Calculated properties

CoSeS [P2_13, no. 198], (001) face, slab thickness = 8.3 Å | PBEsol+DMFT | largest lasting moment of a d shell in the paramagnet 0.887 μB | largest instantaneous moment of a d shell 1.540 μB | mass enhancement of the quasiparticles 2.793